Calculated properties

interstitial O near the interface of amorphous HfO2 on amorphous InGa3Zn2O8, 2.5 Å into the amorphous HfO2 from interface 1, bonded to 2 Hf + 1 O at charge +2, bonded to 3 Hf + 1 Zn at charge -2 by TASK (remark: one site in one model; a metastable level in HSE06; the glass itself may hold the carrier; the defect moves or rebonds away from this site; its depth differs with its charge; the same calculation in HSE06 missed its lab check) => transition level above valence band of amorphous InGa3Zn2O8 (+2/+1) 0.54 eV